Simulation summary

DFT-PBEsol predicts that the point defect N_O (site 2 of 4) in orthorhombic LaBCO (dopant: N, 7.14%) has a near-Fermi-level density of states (DOS, window half-width ≈ 0.4 eV) of 0.377 states/eV per atom.

DFT (LDA) gives the point defect Se_S× (site 4 of 4) in MoS₂Se₂Ti (space group P3m1) (36 atoms/cell) a near-Fermi-level density of states (DOS, window half-width ≈ 0.4 eV) of 0.280 states/eV per atom.

DFT-PBEsol gives a neutral In vacancy in rock-salt InP (space group Fm-3m) (32-atom cell) a near-Fermi-level density of states (DOS, window half-width ≈ 0.4 eV) of 0.530 states/eV per atom.

DFT (LDA) gives CRe₂ (space group P6₃/mmc) a near-Fermi-level density of states (DOS, window half-width ≈ 0.4 eV) of 0.267 states/eV per atom.

DFT-r2SCAN predicts that N₃Nb₂Ta (space group P6̄m2) (at a (0001) biaxial strain of +1.5%) has a near-Fermi-level density of states (DOS, window half-width ≈ 0.4 eV) of 0.112 states/eV per atom.

DFT-PBEsol gives HfN₄Ti₂Zr (space group P1̄) a near-Fermi-level density of states (DOS, window half-width ≈ 0.4 eV) of 0.387 states/eV per atom.

DFT-PBEsol gives the point defect Bᵢ× in CNbV (space group P3m1) (27 atoms/cell) a near-Fermi-level density of states (DOS, window half-width ≈ 0.4 eV) of 0.525 states/eV per atom.

DFT-PBEsol gives the point defect Sb_Si in HfNi₂Si₂ (space group I4/mmm) (substituted fraction x = 1/10) a near-Fermi-level density of states (DOS, window half-width ≈ 0.4 eV) of 0.495 states/eV per atom.

DFT-r2SCAN predicts that Se substituting for As (next to 3 Al and 3 Ga) in GaAl3As4 (space group C2/m) (under -1.2% of biaxial strain in the (11-20) plane, 6.25% Se) has a near-Fermi-level density of states (DOS, window half-width ≈ 0.4 eV) of 0.207 states/eV per atom.

DFT-PBEsol gives CoRhRu (space group P3m1) a near-Fermi-level density of states (DOS, window half-width ≈ 0.4 eV) of 1.294 states/eV per atom, a spin polarization near the Fermi level of -9.27 % and a maximum local spin moment of 1.328 μB.

DFT-PBEsol predicts that the point defect Zn_Cr in Co₃CrNb₂ (space group P6₃/mmc) (dopant: Zn, 25%) has a near-Fermi-level density of states (DOS, window half-width ≈ 0.4 eV) of 1.219 states/eV per atom.

RPBE predicts that the point defect Ge_Si (next to 6 Ni, 1 Pt and 6 Si) in Ni₃PtSi₄ (space group R3) (dopant: Ge, 25%) has a near-Fermi-level density of states (DOS, window half-width ≈ 0.4 eV) of 0.437 states/eV per atom.

DFT-PBE gives Cl substituting for Se (next to 1 Hf and 2 Ta) in a sheet of HfTaSe4 (under -3% of biaxial strain in its plane, 12.5% Cl) a near-Fermi-level density of states (DOS, window half-width ≈ 0.4 eV) of 0.390 states/eV per atom.

DFT-PBE predicts that a neutral Nb vacancy in TaNbS2Te2 (space group P-6m2) (24-atom cell) (remark: doubtful) has a near-Fermi-level density of states (DOS, window half-width ≈ 0.4 eV) of 0.575 states/eV per atom.

DFT (LDA) predicts that the point defect Se_N (site 2 of 2) in delta-molybdenum mononitride (space group P6₃mc) (dopant: Se, 4.17%) has a near-Fermi-level density of states (DOS, window half-width ≈ 0.4 eV) of 0.413 states/eV per atom.

DFT-PBEsol predicts that TaNbSe8 (space group P422) has a near-Fermi-level density of states (DOS, window half-width ≈ 0.4 eV) of 0.261 states/eV per atom.

DFT-PBE gives the point defect Oᵢ× in hP12-tungsten diboride (48 atoms/cell) a near-Fermi-level density of states (DOS, window half-width ≈ 0.4 eV) of 0.274 states/eV per atom.

optB86b-vdW gives CN₂Ta₃ (space group R32) a near-Fermi-level density of states (DOS, window half-width ≈ 0.4 eV) of 0.436 states/eV per atom.

DFT-PBE gives Pb substituting for Bi in K2AgBiSb2 (space group P-4m2) (1 in 4) (remark: doubtful) a near-Fermi-level density of states (DOS, window half-width ≈ 0.4 eV) of 0.269 states/eV per atom.

DFT-PBE predicts that C15 CaNi₂ (space group Fd3̄m) has a near-Fermi-level density of states (DOS, window half-width ≈ 0.4 eV) of 0.797 states/eV per atom.

DFT-PBEsol predicts that the point defect Ta_Nb in MoNbS₄ (space group Cm) (dopant: Ta, 16.7%) (remark: doubtful) has a near-Fermi-level density of states (DOS, window half-width ≈ 0.4 eV) of 0.429 states/eV per atom.

PBE+D3(BJ) gives β-tin Si (space group I41/amd) a near-Fermi-level density of states (DOS, window half-width ≈ 0.4 eV) of 0.385 states/eV per atom.

DFT-PBE gives the point defect Pb_Sn (next to 6 Au) in Au₅InSn₆ (space group C2/m) (dopant: Pb, 16.7%) a near-Fermi-level density of states (DOS, window half-width ≈ 0.4 eV) of 0.400 states/eV per atom.

DFT-PBEsol predicts that the point defect Hf_Ti in CTiW (space group P3m1) (substituted fraction x = 1/9) has a near-Fermi-level density of states (DOS, window half-width ≈ 0.4 eV) of 0.446 states/eV per atom.

DFT-PBE predicts that C₂Ge₂Si (space group Cm) has a near-Fermi-level density of states (DOS, window half-width ≈ 0.4 eV) of 0.121 states/eV per atom.

DFT-r2SCAN gives the point defect Cd_Pd in NiPd (space group R3̄m) (dopant: Cd, 25%) a near-Fermi-level density of states (DOS, window half-width ≈ 0.4 eV) of 0.881 states/eV per atom, a spin polarization near the Fermi level of -56.87 %, a total spin moment per cell of 3.844 μB and a maximum local spin moment of 0.979 μB.

DFT-r2SCAN predicts that Zn substituting for Ga (4-fold site) in Ga2Al2N3As (space group P3m1) (1 in 8) has a near-Fermi-level density of states (DOS, window half-width ≈ 0.4 eV) of 0.070 states/eV per atom.

WC predicts that CoGa₈Lu₂ (space group P4/mmm) has a near-Fermi-level density of states (DOS, window half-width ≈ 0.4 eV) of 0.356 states/eV per atom.

AM05 predicts that MoP (space group P63/mmc) has a near-Fermi-level density of states (DOS, window half-width ≈ 0.4 eV) of 0.413 states/eV per atom.

PBE+D3(BJ) predicts that the point defect Se_Te in TaTe₂ (tantalum(IV) telluride) (space group P6₃/mmc) (substituted fraction x = 1/16) (remark: doubtful: the cells may differ in a second way, such as a distortion that only some of them made, so their differences needn't come from the stated change) has a near-Fermi-level density of states (DOS, window half-width ≈ 0.4 eV) of 0.603 states/eV per atom.

DFT-PBE gives the point defect Sb_Si in AsMoSi (space group P4/nmm) (substituted fraction x = 1/8) a near-Fermi-level density of states (DOS, window half-width ≈ 0.4 eV) of 0.549 states/eV per atom.

DFT-PBE gives the point defect Ga_Si (next to 3 C and 1 Si) in ordered Ge₁.₅Si₁.₅C (space group R3m) (substituted fraction x = 1/12) a near-Fermi-level density of states (DOS, window half-width ≈ 0.4 eV) of 0.090 states/eV per atom.